First-principles data

Crystal  Space group  Theory  Result  measured
CaIrSi3  I4mm, #107  DFT (PBE)  volumetric mass density 5.97 g cm⁻³; energy relative to competing phases -14 meV atom⁻¹; E_coh per atom 5.21 eV per atom; electronic density of states at the Fermi level N(EF) 0.38 per eV per atom  -
PbYVWO8  I-4, #82  r2SCAN meta-GGA  volumetric mass density 6.90 g cm⁻³; energy relative to competing phases 46 meV atom⁻¹; E_coh per atom 6.17 eV per atom  -
RbOsTaO6  Imma, #74  r2SCAN+rVV10  volumetric mass density 6.78 g cm⁻³; energy relative to competing phases 23 meV atom⁻¹; E_coh per atom 5.98 eV per atom; electronic density of states at the Fermi level N(EF) 0.45 per eV per atom  -
LiB3C  Pnma, #62  r2SCAN meta-GGA  volumetric mass density 2.19 g cm⁻³; energy relative to competing phases 130 meV atom⁻¹; E_coh per atom 5.76 eV per atom  -
K2CaAs2O7  C2/c, #15  r2SCAN meta-GGA  volumetric mass density 3.39 g cm⁻³; energy relative to competing phases -28 meV atom⁻¹; E_coh per atom 4.52 eV per atom  -
Sr2MgIF5  C2/m, #12  r2SCAN meta-GGA  volumetric mass density 4.33 g cm⁻³; E_coh per atom 4.85 eV per atom  -
NH3BH3  Cmc21, #36  r2SCAN+D4  volumetric mass density 0.85 g cm⁻³; energy relative to competing phases 52 meV atom⁻¹  NH3BH3 (I4mm): density = 0.74 g/cm³
Li2NiFe2O5  Cmcm, #63  r2SCAN+U  volumetric mass density 4.92 g cm⁻³; energy relative to competing phases 13 meV atom⁻¹  -